Computed values

Compound & Space group & Case & Method & Result \\
\hline
monoclinic ZrMoWO8 & Cm, no. 8 & -0.75% uniaxial deformation along [010] & GW (G0W0 from HSE06) & theoretical minimum direct band gap 5.057 eV \\
trigonal RbLiGeF6 & P312, no. 149 & - & GW (G0W0 from PBEsol) & theoretical minimum direct band gap 10.91 eV \\
Ruddlesden-Popper Sr2TiO4 & I4/mmm & +1.5% shear strain between [110] and [001] & HSE06 & theoretical minimum direct band gap 3.721 eV; strain energy per atom 0.714 meV atom⁻¹; shear component of the stress tensor 1.118 GPa \\
triclinic C5H9NO6S & P-1, no. 2 & +3% uniaxial deformation along [001] & LDA & theoretical minimum direct band gap 3.089 eV \\